With r2SCAN+U, we obtain for CoPt3O6 (Cmmm) a rms displacement along one axis at 0 K (Co) of 0.044 Å, a rms displacement along one axis at 0 K (Pt) of 0.024 Å and a rms displacement along one axis at 0 K (O) of 0.048 Å.